DFT results

MS0 run on Nb1 W1 (Fd-3m, #227) finished: formation energy = -0.08 eV per atom
PET-MAD-S 1.6 (machine-learned potential) run on C3 Hf1 Nb1 Ta1 (P3m1, #156) finished: formation energy = -0.88 eV per atom